[PBE] ordered W0.5Mo0.5S3 (Amm2, #38) (remark: doubtful: it includes the strain energy of another functional's geometry): formation enthalpy = -0.14 eV atom⁻¹
[r2SCAN+rVV10] BaRuN2 (R3m) (remark: doubtful: it includes the strain energy of another functional's geometry): formation enthalpy = 0.19 eV atom⁻¹
[PBEsol] KZn2Ga intermetallic (F-43m, #216): formation enthalpy = 0.31 eV atom⁻¹
[PET-OMAD-S (machine-learned potential)] Ta2NbN3 (Imm2), Imm2 order with 50% unlike pairs: formation enthalpy = -1.36 eV atom⁻¹
[LDA] NbW3Se8 (niobium tungsten selenide) (Pmm2, #25) (remark: doubtful: it includes the strain energy of another functional's geometry): formation enthalpy = -0.67 eV atom⁻¹
[rVV10] Ge2As2Te5 (P-3m1, #164), P-3m1-ordered, unlike-pair fraction 43%: formation enthalpy = -0.04 eV atom⁻¹
[MACE-MPA-0 (machine-learned potential)] CuAlO2 (copper aluminum oxide) (R3m, #160): formation enthalpy = -1.79 eV atom⁻¹
[SCAN] TiReTe4 (P-6m2) (remark: doubtful: it includes the strain energy of another functional's geometry): formation enthalpy = -0.24 eV atom⁻¹
[SCAN] Zn3InGaO6 (R3m) (remark: doubtful: it includes the strain energy of another functional's geometry): formation enthalpy = -1.63 eV atom⁻¹
[MACE-MPA-0 (machine-learned potential)] HgCdSe2 (P3m1): formation enthalpy = -0.43 eV atom⁻¹
[PBE+SOC] Ag2CuAl (Pmm2) (remark: doubtful: it includes the strain energy of another functional's geometry): formation enthalpy = -0.05 eV atom⁻¹
[PBE] Hf4Fe5Ni3 intermetallic (P6_3/mmc, #194): formation enthalpy = -0.38 eV atom⁻¹